Calculated properties

Formula	Symmetry	Theory	Result
Fe5CoGe6	P2/m	r²SCAN	density 7.40 g/cm3; energy above the convex hull of competing phases 77 meV per atom; cohesive energy Ec 4.27 eV atom⁻¹; N(EF) 0.46 per eV per atom
ScNi2Ge	P63/mmc	r²SCAN	density 6.91 g/cm3; energy above the convex hull of competing phases 25 meV per atom; cohesive energy Ec 4.93 eV atom⁻¹; N(EF) 0.50 per eV per atom
PaTaO5	C2/c	r2SCAN+rVV10	density 8.28 g/cm3; energy above the convex hull of competing phases -1 meV per atom; cohesive energy Ec 7.72 eV atom⁻¹
Hf2Zn	I4/mmm	r2SCAN+rVV10	density 12.11 g/cm3; energy above the convex hull of competing phases -14 meV per atom; cohesive energy Ec 5.22 eV atom⁻¹; N(EF) 0.66 per eV per atom
In2SbAs	P-4m2	r2SCAN+rVV10	density 5.65 g/cm3; energy above the convex hull of competing phases 23 meV per atom; cohesive energy Ec 3.05 eV atom⁻¹
Pd4Sn	I4/m	r²SCAN	density 11.47 g/cm3; energy above the convex hull of competing phases 2 meV per atom; cohesive energy Ec 4.34 eV atom⁻¹; N(EF) 0.44 per eV per atom
SrHgAl	Pnma	r²SCAN	density 6.71 g/cm3; energy above the convex hull of competing phases 28 meV per atom; cohesive energy Ec 2.38 eV atom⁻¹; N(EF) 0.56 per eV per atom
Li6UO6 (hexalithium uranate)	R-3m	r²SCAN	density 4.20 g/cm3; energy above the convex hull of competing phases -25 meV per atom; cohesive energy Ec 5.03 eV atom⁻¹
MgAl5O8	F-43m	r²SCAN	density 3.55 g/cm3; energy above the convex hull of competing phases 203 meV per atom; cohesive energy Ec 6.03 eV atom⁻¹; N(EF) 0.10 per eV per atom
CaCu3Ga2	P6/mmm	r²SCAN	density 6.44 g/cm3; energy above the convex hull of competing phases 16 meV per atom; cohesive energy Ec 3.52 eV atom⁻¹; N(EF) 0.36 per eV per atom
Sm2InTe	Cmcm	r²SCAN	density 7.46 g/cm3; energy above the convex hull of competing phases -18 meV per atom; N(EF) 0.48 per eV per atom
Ca2AsI	R-3m	r²SCAN	density 3.77 g/cm3; energy above the convex hull of competing phases -45 meV per atom; cohesive energy Ec 3.72 eV atom⁻¹